Simulation summary

## CuZn5 (Cmmm)
RPA@r2SCAN results
E_f: 0.0 eV per atom

## VNb2WSe8 (Pmm2)
HSE06+D3(BJ) results
remark: doubtful
magnetic moment: 0.2 μB/atom